CoBr2, atomically thin sheet; r2SCAN+rVV10 (remark: not the ground state; doubtful); highest spin moment of any atom: 2.585 μB
SrTi2B2O7 (R32), under uniaxial strain of +3% in the [11-20] direction, other dimensions fixed; GGA-PBEsol; highest spin moment of any atom: 0.876 μB; strain energy per atom: 5.056 meV atom⁻¹; longitudinal stress in uniaxial tension (+) or compression (−): 3.696 GPa
MgCoO2 (Pmn21), +2% (010) biaxial strain; HSE03; highest spin moment of any atom: 2.667 μB
FeNiAs6 (C2/m); GGA-PBE; highest spin moment of any atom: 0.000 μB